DFT (r2SCAN) predicts that CaMnTiN3 (space group C2/m) has a calculated band gap of 0.37 eV.
DFT (r2SCAN) predicts that Bi2O3 (space group R-3) has a net magnetic moment of 0.00 μB per atom.
DFT (r2SCAN) gives K3SrF5 (space group P-6m2) a density of 2.78 g/cm³, an energy above competing phases of 137 meV/atom and a cohesive energy of 4.20 eV/atom.
DFT (r2SCAN) predicts that ZrTi2Cr3Ge3 (space group Amm2) has a formation energy of -0.47 eV per atom.
Experimentally, CuS2 (pyrite type, Pa-3) has a density of 4.24 g/cm³. DFT (r2SCAN) gives CuS2 (space group C2/m) a density of 4.24 g/cm³, an energy above competing phases of 28 meV/atom, a cohesive energy of 3.43 eV/atom and a states at Fermi level of 0.43 per eV per atom.
DFT (r2SCAN) predicts that HfZr3W2Re6 (space group Cm) has a formation energy of -0.36 eV per atom.
r2SCAN+rVV10 gives Mg3AgSb3 (space group P-6m2) a density of 5.42 g/cm³, an energy above competing phases of 209 meV/atom, a cohesive energy of 2.57 eV/atom and a states at Fermi level of 0.23 per eV per atom.
a learned potential, Reuss's bound at 300 K, on a structure that the potential relaxed and DFT didn't gives Ag2ZnIn (space group Pmmn) a Reuss bulk modulus at 300 K by a learned potential of 80.0 GPa.
r2SCAN+U predicts that BeMn2F6 (space group I4_1/acd) has a volume of 10.5 Å³ per atom.
r2SCAN+rVV10 predicts that Na2MgAs2 (space group P4/mbm) (remark: the crystal is unstable) has an energy given off on taking up O2 of 10.78 eV per molecule.
DFT (r2SCAN) gives Nd2ScGe2 (space group P4/mbm) a density of 6.41 g/cm³, an energy above competing phases of 34 meV/atom and a states at Fermi level of 0.55 per eV per atom.
DFT (r2SCAN) gives Ti4GeN2 (space group Cmcm) a bulk modulus of 201 GPa.
hybrid DFT (HSE06) gives Tl4SiO4 (space group I-4) a calculated band gap of 2.96 eV.
DFT (r2SCAN) gives Pb2TiO6 (space group Pbcn) a net magnetic moment of 0.00 μB per atom.
r2SCAN+U+rVV10 predicts that Rb2VI4Cl2 (space group C2/m) has a calculated band gap of 0.31 eV.
DFT (r2SCAN) gives MnAl3Ge (space group I4/mmm) a density of 4.44 g/cm³, an energy above competing phases of 150 meV/atom, a cohesive energy of 3.60 eV/atom and a states at Fermi level of 0.45 per eV per atom.
DFT (r2SCAN) gives Mg3Mn2Al3 (space group P4/mmm) a shear modulus of 42 GPa and a Young's modulus of 105 GPa.
DFT (r2SCAN) gives MnFeAs2 (space group Pmc21) a volume of 15.2 Å³ per atom.
r2SCAN+DMFT at 600 K, paramagnetic gives BaTcO3 (space group Pm-3m) (double counting: following, bands: r2scan, kelvin: 600) a lasting local moment by DMFT of 2.48 μB and an instantaneous local moment by DMFT of 2.74 μB.
r2SCAN+rVV10 predicts that AlWO5 (space group Pc) has a formation energy of -2.47 eV per atom.
hybrid DFT (HSE06) gives GdRuO4 (space group Pca2_1) a net magnetic moment of 0.00 μB per atom.
DFT (r2SCAN) gives Mg3TiO5 (space group C2/c) a net magnetic moment of 0.00 μB per atom.
DFT (r2SCAN) gives Sr2ZrSe4 (space group Pnma) a net magnetic moment of 0.00 μB per atom.
DFT (r2SCAN) gives Ru3In2Sn5 (space group I-43m) (no spin) a volume of 20.8 Å³ per atom.